Computed values

[HSE06] anatase (TiO2), Cr-for-Ti substitution, net magnetization 2 μB (q = 0), 3 μB (q = -1): mass-weighted displacement ΔQ between the charge states (0/-1) = 1.77 amu^½ Å, largest displacement of an atom between the charge states (0/-1) = 0.13 Å